Computed values

DFT (PBEsol) gives LaNi4Pd8 (I4/mmm) an average transport spin polarization P (phonon scattering only) of 70 %, a largest phonon-limited transport spin polarisation along any direction of 72 %, a magnitude of the mean phonon-limited current spin polarization of 70 % and a ρph(300 K) along the most conductive axis of 11.14 uOhm cm.
DFT (PBEsol) gives Mn3Si (trimanganese silicide) (Fm-3m) an average transport spin polarization P (phonon scattering only) of -28 %, a largest phonon-limited transport spin polarisation along any direction of 28 %, a magnitude of the mean phonon-limited current spin polarization of 28 % and a ρph(300 K) along the most conductive axis of 40.12 uOhm cm.
DFT (PBEsol) predicts that Mn3Co8Si5 (Pm-3m) has an average transport spin polarization P (phonon scattering only) of 100 %, a largest phonon-limited transport spin polarisation along any direction of 100 %, a magnitude of the mean phonon-limited current spin polarization of 100 % and a ρph(300 K) along the most conductive axis of 16.73 uOhm cm.
DFT (PBEsol) gives Fe5Co2 (R-3m) an average transport spin polarization P (phonon scattering only) of 81 %, a largest phonon-limited transport spin polarisation along any direction of 83 %, a magnitude of the mean phonon-limited current spin polarization of 81 % and a ρph(300 K) along the most conductive axis of 2.95 uOhm cm.
DFT (PBEsol) predicts that Fe5SiB2 (I4/mcm) has an average transport spin polarization P (phonon scattering only) of 23 %, a largest phonon-limited transport spin polarisation along any direction of 24 %, a magnitude of the mean phonon-limited current spin polarization of 23 % and a ρph(300 K) along the most conductive axis of 61.74 uOhm cm.
DFT (PBEsol) predicts that MnPt5 (Cmmm) has an average transport spin polarization P (phonon scattering only) of 33 %, a largest phonon-limited transport spin polarisation along any direction of 47 %, a magnitude of the mean phonon-limited current spin polarization of 33 % and a ρph(300 K) along the most conductive axis of 9.48 uOhm cm.
DFT (PBEsol) predicts that FeCo10B3 (Fm-3m) has an average transport spin polarization P (phonon scattering only) of 80 %, a largest phonon-limited transport spin polarisation along any direction of 80 %, a magnitude of the mean phonon-limited current spin polarization of 80 % and a ρph(300 K) along the most conductive axis of 39.12 uOhm cm.
DFT (PBEsol) predicts that MnCo3 (Cmmm) has an average transport spin polarization P (phonon scattering only) of 78 %, a largest phonon-limited transport spin polarisation along any direction of 82 %, a magnitude of the mean phonon-limited current spin polarization of 78 % and a ρph(300 K) along the most conductive axis of 18.65 uOhm cm.
DFT (PBEsol) predicts that 2H-silver nickelate (P63/mmc) has an average transport spin polarization P (phonon scattering only) of 0.00 %, a largest phonon-limited transport spin polarisation along any direction of 39 %, a magnitude of the mean phonon-limited current spin polarization of 0.00 % and a ρph(300 K) along the most conductive axis of 133.03 uOhm cm.
DFT (PBEsol) predicts that Fe13Ga3 (Amm2) has an average transport spin polarization P (phonon scattering only) of 86 %, a largest phonon-limited transport spin polarisation along any direction of 87 %, a magnitude of the mean phonon-limited current spin polarization of 86 % and a ρph(300 K) along the most conductive axis of 23.17 uOhm cm.
DFT (PBEsol) gives Co2Pt3 (I4/mmm) an average transport spin polarization P (phonon scattering only) of 77 %, a largest phonon-limited transport spin polarisation along any direction of 83 %, a magnitude of the mean phonon-limited current spin polarization of 77 % and a ρph(300 K) along the most conductive axis of 3.88 uOhm cm.
DFT (PBEsol) gives MnNiAs (Pnma) an average transport spin polarization P (phonon scattering only) of 68 %, a largest phonon-limited transport spin polarisation along any direction of 71 %, a magnitude of the mean phonon-limited current spin polarization of 68 % and a ρph(300 K) along the most conductive axis of 26.22 uOhm cm.